At the r²SCAN+rVV10 level, the reaction Zn(C2H5)2(g) → ZnC2H5* + C2H5* (dissociative adsorption; ZnC2H5 goes to the N atom and C2H5 to the Ga atom) at two bonded surface atoms (bare Ga and bare N) on clean (11-20) GaN (computational cell spanning 1.14 nm^2) shows a Δμ$_z$ (outward), adsorbed-product state minus pre-step surface of 0.24 e Å.
At the r²SCAN+rVV10 level, the etch step Br2(g) → Br (on 1 N and 1 Si) + Br (on 1 Si) (Br2 breaking its Br-Br bond) on clean (0001) face of beta-Si$_3$N$_4$ (lateral cell size: 1.50 nm²) (remark: the surface is metastable, as it has a lower form) shows a dipole change Δμ per cell along the outward surface normal (adsorbed-product state minus starting surface) of 0.04 e Å.
At the r²SCAN+rVV10 level, the reaction O-GaMe2* + N2O → O-GaMe(OMe)* + N2 (oxidant's insertion; following O-H* + GaMe3 → O-GaMe2* + CH4; the grafted Ga is bonded to one O and one OH of the surface) on low-cristobalite SiO$_2$(101) carrying 4.9 single (Q³) SiOH groups per 100 Å² (computational cell spanning 1.63 nm^2) shows a Δμ$_⊥$ per cell after the step vs. the surface before it (positive outward, any gas product removed) of 0.15 e Å.